{"compound": "HgP4", "space_group": "P2/m", "method": "r2SCAN+rVV10", "cell volume per atom [Å³/atom]": 23.1}
{"compound": "shandite Rh3Tl2S2", "method": "DFT-r2SCAN", "cell volume per atom [Å³/atom]": 18.8}
{"compound": "BaPt2In2", "space_group": "I4/mmm", "method": "r2SCAN+rVV10", "cell volume per atom [Å³/atom]": 23.9}
{"compound": "ThSbAs", "space_group": "I4/mmm", "method": "r2SCAN+rVV10", "cell volume per atom [Å³/atom]": 26.5}